First-principles data

PBE gives Na2H2SbBr [Pm] (remark: doubtful) an orientationally averaged effective hole mass (harmonic average) of 0.744 mₑ.

PBEsol predicts that Ta3NbN4 [C2] has an orientationally averaged effective hole mass (harmonic average) of 0.168 mₑ.

r2SCAN predicts that GaSBr [Pmmn] (remark: doubtful) has an orientationally averaged effective hole mass (harmonic average) of 0.671 mₑ.

PBE gives GaNbO4 [Pmc21] (+0.75% shear deformation between [100] and [010]) an orientationally averaged effective hole mass (harmonic average) of 3.751 mₑ.

PW91 gives Y2PbTiO6 [R32] an orientationally averaged effective hole mass (harmonic average) of 4.978 mₑ.

PBE gives BaSrTi2O6 [Cm] (+3.6% shear deformation between [100] and [010]) (remark: doubtful) an orientationally averaged effective hole mass (harmonic average) of 1.264 mₑ.

PBE gives HfWO5 [C2/m] (Cm-ordered, unlike-pair fraction 86%) (remark: doubtful) an orientationally averaged effective hole mass (harmonic average) of 2.146 mₑ.

PBEsol gives InGaAsP [Cm] (-3% equibiaxial strain in (010), other strain components zero) an orientationally averaged effective hole mass (harmonic average) of 0.121 mₑ, a ΔE vs. the undeformed cell of 24.03 meV/atom and a mean biaxial stress (tension positive) of -5.572 GPa.

PBEsol gives Na2PtH4 [I4/mmm] (+3% biaxial strain in the (100) plane) (remark: doubtful) an orientationally averaged effective hole mass (harmonic average) of 2.179 mₑ.

PBE+D3(BJ) gives HfSnF8 [P2] (remark: doubtful) an orientationally averaged effective hole mass (harmonic average) of 5.223 mₑ.

MS2 gives Ba2As2O5 [P21/c] (remark: doubtful) an orientationally averaged effective hole mass (harmonic average) of 3.268 mₑ.

PBE+D3(BJ) gives AlCl3 [C2/m] ((001) in-plane biaxial strain of +2.4%) an orientationally averaged effective hole mass (harmonic average) of 1.692 mₑ, a ΔE vs. the undeformed cell of 7.305 meV/atom and a mean biaxial stress (tension positive) of 2.085 GPa.

LDA predicts that BaCaTi2O6 [P4/mmm] (keeping the BaSrTi2O6 lattice) (remark: doubtful) has an orientationally averaged effective hole mass (harmonic average) of 1.158 mₑ.

LDA gives MgHgCd3S5 [R3m] an orientationally averaged effective hole mass (harmonic average) of 0.225 mₑ.

LDA gives β-GaAlO3 (+6.75% shear deformation between [001] and [010]) (remark: doubtful) an orientationally averaged effective hole mass (harmonic average) of 4.059 mₑ.

PBEsol gives Cd6S5Se [P-4m2] an orientationally averaged effective hole mass (harmonic average) of 0.259 mₑ, an isotropic shear modulus μ (Hill approximation) of 17.19 GPa, an aggregate Young's modulus Y (VRH) of 47.05 GPa, an elastic modulus C11 of 88.87 GPa and an elastic modulus C12 of 37.43 GPa.

LDA gives CdZn3S3Se [Cm] (+1.6% equibiaxial strain in (001), other strain components zero) an orientationally averaged effective hole mass (harmonic average) of 0.297 mₑ, a ΔE vs. the undeformed cell of 5.902 meV/atom and a mean biaxial stress (tension positive) of 2.769 GPa.

revTPSS gives SnGeSi2O8 [P3] an orientationally averaged effective hole mass (harmonic average) of 2.522 mₑ.

LDA predicts that alpha-Ge3N4 ((0001) in-plane biaxial strain of +2%) (remark: doubtful) has an orientationally averaged effective hole mass (harmonic average) of 1.324 mₑ.

PBE predicts that Mg2Cd2SSeTe2 [Pmm2] (remark: doubtful) has an orientationally averaged effective hole mass (harmonic average) of 0.315 mₑ.

PBEsol+D3 gives CsPb2Br5 [I4/mcm] an orientationally averaged effective hole mass (harmonic average) of 1.248 mₑ.

GLLB-SC predicts that MoWSSe3 [P3m1] (uniaxial strain ∥ [0001]: -1.5%) has an orientationally averaged effective hole mass (harmonic average) of 0.850 mₑ.

PBEsol gives Na3CuO3 [P42/mnm] ((110) in-plane biaxial strain of -0.75%) (remark: doubtful) an orientationally averaged effective hole mass (harmonic average) of 8.617 mₑ.

revTPSS predicts that MgCdGe2P4 [I-4] ((001) in-plane biaxial strain of +1.2%) has an orientationally averaged effective hole mass (harmonic average) of 0.260 mₑ.